Simulation summary

| Compound | Space group | Case | Method | Remark | Result |
|---|---|---|---|---|---|
| gaseous Ti(NMe2)2(O2CH) | - | name: bis(dimethylamido)(formato)titanium | ωB97M-V//ωB97X-D3(BJ) | not checked against measurements | AIE 6.12 eV |
| C | Fd-3m | Be on C's site next to interstitial H, charge -1, atom: C with 1 H at 1.12 Å, 3 C at 1.52 to 1.53 Å and 1 Be at 1.87 Å, 1.1 Å from the defect | PBEsol ΔSCF on r2SCAN geometries | such values missed their lab check; one k-point can split like atoms by about 0.3 eV; it made C-H's shift too negative | C 1s core-electron binding energy shift (ΔCEBE) relative to the pristine lattice -1.33 eV |
| nickel adatom on platinum (111) | - | - | r2SCAN+rVV10 | this method missed its lab check on barriers | activation energy for adatom hopping along the easiest direction 0.247 eV |
| clean hexagonal La2O3(0001) | - | Si atom (in SiH3; bonded to 3 H, and to 2 La of the surface) of reacted Si2H6 (split into SiH3 (on O) and SiH3 (on La)), coverage 0.83 per nm² | r2SCAN+rVV10 | other products may be lower | shortest Si–H bond 1.50 Å; Si-H bond length (max) 1.55 Å; closest Si–La contact distance to the surface 3.27 Å; longest Si–La bond length to the surface 3.32 Å; vertical distance above the highest heavy atom of the adsorbate-free surface 1.9 Å |
| HfZrO4 | Pc | Ti on Hf's site, net spin 2 μB at charge +2 and 1 μB at charge +1 | HSE06 | the same atoms are lower as another defect; the host also self-traps holes; from an extrapolated curve; such barriers missed their lab check, and real ones can be far lower | ΔEb for h⁺ capture (Marcus), initial charge state +1 0.13 eV |
| Nb diffusion along the Σ5 (310)[001] symmetric tilt grain boundary in fcc Rh | - | - | RPBE | the same calculation in r2SCAN missed its lab check | E(substitutional Nb) − E(most stable Nb state there) 0.00 eV; relative stability of the Nb_Rh–V_Rh pair (energy above the most stable Nb state there) 1.21 eV; E(Nb interstitial or interstitialcy) − E(most stable Nb state there) 0.92 eV |
| free-standing slab model of the (101) surface of polar orthorhombic Pmn2_1 HfO2 containing 6 cation layers | - | indexed on a 3.4 × 5.1 × 3.8 Å cell, with 1 H2O taken up on each face per 26 Å² cell, faces named by its polarization as cut | r2SCAN+rVV10 | not checked against measurements; the film left that phase as it relaxed, and what it became depends on the search | excess stress per surface in the direction of the 5.09 Å cell edge (positive values tensile) 3.67 N/m; excess in-plane normal force per unit width per face perpendicular to the 5.09 Å cell edge (positive in tension) 4.64 N/m; magnitude of the excess shear stress per face along the 5.09 Å cell edge 2.01 N/m |
| hydroxylated monoclinic ZrO2(-111), with 4.5 bridging OH per nm² | - | band of the Zr-O stretch of O bonded to Hf and Zr (mixed with the symmetric Hf-O stretch of O bonded to Hf and Zr; the higher in wavenumber of 2 such; one mode per cell) at the reacting site after the step O-H* + O-HfCl3* → (O)2HfCl2* + HCl (earlier: HfCl4 binds at O-H and loses Cl as HCl), 1.3 nm² cell | GGA-PBEsol | not checked against measurements; the product may have lower forms | per-cell infrared absorption intensity for light polarized normal to the surface 140 km/mol |
| gaseous InMe2(CH2SiMe3) | - | name: dimethyl(trimethylsilylmethyl)indium | binary-encounter-Bethe (BEB) theory on G0W0 levels//ωB97X-D3(BJ) | not checked against measurements | electron-impact TICS at 10 eV 0.355 Å²; electron-impact TICS at 12 eV 1.44 Å²; electron-impact TICS at 15 eV 4.42 Å²; electron-impact TICS at 20 eV 10.9 Å²; electron-impact TICS at 30 eV 19.8 Å²; electron-impact TICS at 50 eV 26.6 Å² |
| c-Si | - | S-Ge pair (SSi–GeSi), charge +1, spin 1/2, about C3v symmetry, nucleus: Si with 3 Si at 2.35 Å and 1 Ge at 2.36 Å, 2.36 Å from the atom with the most spin, mean of 3 alike | HSE06 | the isotropic part lacks core polarization | ²⁹Si Fermi contact term 11.8 MHz; anisotropic ²⁹Si hyperfine constant b (A∥ = a + 2b) 0.45 MHz |
| zinc-blende GaP | F-43m | Sr on Ga's site | r2SCAN with HSE06 band edges | not converged with the cell's size; this method missed its lab check | (0/+1) defect level above the top of the valence band 0.26 eV; (0/+1) defect level below the bottom of the conduction band 2.00 eV |
| bond scission in adsorbed SiClF3 yielding SiF3* + Cl* on the Ni/Si termination of NiSi(010) (Miller indices for b < a < c) | - | - | harmonic transition-state theory on rev-vdW-DF2 | this method missed its lab check on barriers | lg(k_fwd/s⁻¹) at 200 °C 7.6; lg(k_fwd/s⁻¹) at 300 °C 8.4; lg(k_fwd/s⁻¹) at 400 °C 8.9; log10 of the reverse rate constant in s⁻¹ at 300 °C, per site at unit coverages 0.0; log10 of the fraction of gas-phase collisions with the surface that lead to reaction at 300 °C -5.4 |
| reaction Rh(CH2CHCH2)(CO)2* → Rh(CH2CHCH2)(CO)* + CO* on Si-terminated MnP-type RhSi(011) (axes b < a < c) precovered with 7.6 CH3 per nm² | - | 1.58 nm² cell | rev-vdW-DF2 | this method missed its lab check on clean surfaces' barriers; the barrier may be far too high, as the path may not begin at the reactant's lowest pose; the layer rearranges into a higher form than its reference, and a lower one may exist; the search may have missed a lower arrangement of the layer; the clean surface's value is doubtful | change in transition-state energy from the clean surface, with both energies relative to the gas 2.35 eV |
| NbC | Fm-3m | interstitial Cl, another low site, Cl takes a site of C and pushes that atom out, Cl next to 6 Nb and 7 C, host C displaced off the lattice sites, 0.12 Å from the nearest ideal C site | r²SCAN | - | lowest of the three local vibrational mode energies of Cl (host atoms fixed) 35 meV; second-lowest of the three local vibrational mode energies of Cl (host atoms fixed) 38 meV; vibrational quantum hν of Cl in a rigid host (stiffest of three modes) 42 meV |
| Zr_Al near the a-ZrO2/a-Al2O3 interface | - | 0.8 Å into the amorphous Al2O3 from interface 1, at a site bonded to 5 O | TASK | one site in one model; includes a wider rearrangement of the stack; not converged with the cell's size; the same calculation in HSE06 missed its lab check | (+1/0) charge transition level above the VBM of amorphous ZrO2 4.01 eV; (0/-1) charge transition level above the VBM of amorphous ZrO2 3.92 eV |
| hydroxylated MgO(111) with 13.1 bridging OH per nm² | - | etch step *Mg + *OH + HCl(g) + H2O(g) → *Mg-Cl + H2O(g) + H2O(g) (HCl turning OH into H2O, with H2O as the proton's relay), 0.91 nm² cell | r2SCAN+rVV10 | - | post-reaction outward dipole of the simulation cell minus that of the pre-reaction surface (any gas-phase product excluded) -0.48 e Å |
| bare Ag(111) | - | ordered monolayer of the phosphonic acid C18H39O3P (R-PO(OH)2 → RPO3* + H2, R = octadecyl), 3.47 molecules per nm², 1 per cell | optB88-vdW on rev-vdW-DF2 geometries | not checked against measurements; noisy by about 0.05 eV | φ (uncoated substrate) 4.78 eV |
| amorphous InGaZnO_x (In/Ga/Zn molar ratio 10/1/1) | - | O atom (bonded to 3 In; 3.44 Å from the defect) at an O vacancy (charge 0; the missing O was bonded to 4 In; nearest metals In at 1.8 Å, In at 2.0 Å, In at 2.4 Å, In at 2.7 Å and In at 3.9 Å) | HSE06 on r2SCAN geometries | such values missed their lab check; a learned potential made the glass | oxygen-17 quadrupolar coupling C_Q 4.12 MHz |
| Si-site Zn at the (131) twin boundary in the C54 phase of TiSi2 | - | one solute atom per 0.73 nm², with a the shortest axis and c the longest | r²SCAN | not checked against measurements | change in ideal work of separation per segregant atom, Rice-Wang thermodynamic model, segregant at its most favourable site on either fracture surface (negative if embrittling) -0.36 eV; change in work of separation per unit area (solute at its most stable site on either fracture surface) -0.08 J m-2; E(solute at its most stable site on either fracture surface) − E(solute substituted in bulk TiSi2) -0.92 eV |
| interstitial O at an asymmetric Σ75 (3 -4 0)/(2 -11 10) GB in fcc Ir, 52.2° | - | site ranked 94 of 132 from the most stable by a learned potential, 0.9 solute atoms per nm² | PBEsol with spin–orbit coupling + Landauer transport | the same calculation in r2SCAN missed its lab check on pure metals' clean boundaries; the solute changed the boundary's structure | solute-induced increase in specific grain boundary resistance 0.051 fΩ m²; area-normalized resistance 0.662 fΩ m²; 1 − T̄ for electrons incident from the (3 -4 0) grain (T̄ = mean transmission probability) 56.4 %; 1 − T̄ for electrons incident from the (2 -11 10) grain (T̄ = mean transmission probability) 55.9 %; areal Landauer conductance 0.8479 ×10¹⁵ S/m² |
| isolated slab of 6 cation layers cleaved from bulk rutile SnO2 (P42/mnm) along the (110) plane | - | 2×1 cell, bare, doped with 2 Ga for Sn and 1 O vacancy per 43 Å² cell, dopants in the second cation layer | r2SCAN+rVV10 | not checked against measurements | mean bond-vector displacement upon doping in cation plane 1 from the face nearest the dopants 0.11 Å; mean bond-vector displacement upon doping in cation plane 2 from the face nearest the dopants 0.51 Å; mean bond-vector displacement upon doping in cation plane 3 from the face nearest the dopants 0.05 Å; mean bond-vector displacement upon doping in cation plane 4 from the face nearest the dopants 0.01 Å; mean bond-vector displacement upon doping in cation plane 5 from the face nearest the dopants 0.00 Å; mean bond-vector displacement upon doping in cation plane 6 from the face nearest the dopants 0.01 Å |
| non-crystalline In-Ga oxide of metal composition In:Ga = 1:5 | - | Ga atom (bonded to 4 O; 3.84 Å from the defect) at an O vacancy (charge +2; the missing O was bonded to 1 In and 2 Ga; nearest metals Ga at 2.1 Å, Ga at 2.4 Å, In at 2.5 Å, Ga at 3.6 Å and Ga at 3.6 Å) | LAK on r2SCAN geometries | such values missed their lab check; a learned potential made the glass; includes a lasting rearrangement of the glass; the sign means little, as η is near 1 | ⁷¹Ga NMR quadrupolar coupling parameter C_Q -15.4 MHz |
| near-interface Si dangling bond with three O neighbours in SiO2/Si(001) (model 2) | - | 2.6 Å into the amorphous SiO2 from interface 1, total charge +1, reaction: Si-H → bare Si + H on a nearby anion | HISS | one path at one site in one model; the products have a lower arrangement; the same calculation in HSE06 missed its lab check | final-state energy relative to the neutral passivated site and a hole at the Si valence-band maximum 2.96 eV |
| O_i point defect near the interface of a-HfO2 on a-InGaZnO4 | - | 4.5 Å into the amorphous InGaZnO4 from interface 2, bonded to 2 O at charge +2, bonded to 1 In + 2 Zn at charge -2, Fermi level at the VBM of amorphous InGaZnO4, against O2 molecules | r²SCAN | one site in one model; not converged with the cell's size; not checked against measurements | E_form(q = +1) 0.72 eV |
| C-type Sc2O3 | - | Co at an interstitial site (Co_i) | DD-RSH-CAM | - | d_min(Co–O), q = -2 1.87 Å; d_min(Co–O), q = -3 1.78 Å |
| bare Co(0001) surface | - | reaction BCl3 → BCl2* + Cl* (dissociative adsorption), 0.84 nm² cell | RPBE//r2SCAN+rVV10 | not checked against measurements | E_ads of the unreacted molecule (negative = bound) 0.06 eV; energy of reaction, from isolated reactants to product -0.40 eV |
| reaction Ru(dmpd)2(g) + 13 O3(g) → Ru(s) + 14 CO2(g) + 11 H2O(g) | - | dmpd: 2,4-dimethylpentadienyl | r2SCAN+rVV10//rev-vdW-DF2 | this method missed its lab check, putting depositions too far uphill | ΔE_elec of reaction -103.42 eV; ΔrG at 200 °C, pi = 1 bar for every gas -110.36 eV; ΔrG at 300 °C, pi = 1 bar for every gas -111.92 eV; ΔrG at 400 °C, pi = 1 bar for every gas -113.45 eV |
| anatase TiO2 | - | Ti-site Co (CoTi), charge -2, spin 3/2, about C2 symmetry, nucleus: Ti with 6 O at 1.83 to 2.00 Å, 3.76 Å from the atom with the most spin, mean of 2 alike | DD-PBE0 on HSE06 geometries | not checked against measurements | quadrupole coupling constant eQV_zz/h for titanium-47 -23.3 MHz |
| Ta5N6 | No. 193 | In_i diffusion | r²SCAN | - | QB(In, TS) from Bader charge analysis 1.51 e; local magnetic moment on In in the transition state 0 μB; relaxation volume at the saddle point 21.0 Å^3; shortest In–N separation in the transition-state geometry 2.13 Å |
| α-cristobalite SiO2(101) slab bearing 4.9 single silanols (≡Si-OH) per square nanometer of surface | - | band of the Si-O stretch of OH bonded to Si (mixed with the motion of the slab's own bonds; bend of OH bonded to Si; 2 modes per cell) at the reacting site before the step O-SiMe3* + InMe3 → O-InMe2* + SiMe4 (earlier: SiMe3(NMe2) binds at O-H and loses NMe2 as HNMe2), 1.6 nm² cell | GGA-PBEsol | such values missed their lab check in r2SCAN+rVV10 | intensity-weighted mean harmonic frequency 954 cm⁻¹ |
| MFM capacitor at V = 0 (film: Pca21 Hf0.5Zr0.5O2 (001), both electrodes: TiN (111) with Ti termination) | - | 8 cation planes thick, ordered alloy, rock-salt TiN strained to fit the film, abrupt single-domain model, polarization counted from cubic fluorite, with Nb in place of all the outermost cations and 1/2 O added for each outermost cation at its top interface, polarized toward the top interface | TASK on r2SCAN+rVV10 geometries | not checked against measurements | out-of-plane internal field E_int in the film (positive if parallel to the polarization) 2.3 MV/cm |
| clean germanium (111) surface with a 2×2 array of adatoms | - | reaction SbH3(g) → SbH2* + H* (dissociative adsorption; SbH2 goes to the Ge adatom and H to the Ge rest atom) at an adatom and the nearest rest atom (bare Ge and bare Ge), 1.66 nm² cell | transition-state theory on rev-vdW-DF2//r2SCAN+rVV10 | r2SCAN+rVV10 missed its lab check on barriers; a barrierless path may exist; a lower path may exist | log10(rate/s⁻¹) per free site from the gas at 1 Torr, 300 °C 1.5; log10(rate/s⁻¹) per free site from the gas at 1 Torr, 400 °C 1.6; log10(rate/s⁻¹) per free site from the gas at 1 Torr, 500 °C 1.7; log10 of the surface reaction rate constant in s⁻¹, starting from the adsorbed state, at 300 °C 8.5; log10 of the surface reaction rate constant in s⁻¹, starting from the adsorbed state, at 400 °C 8.9; log10 of the surface reaction rate constant in s⁻¹, starting from the adsorbed state, at 500 °C 9.1 |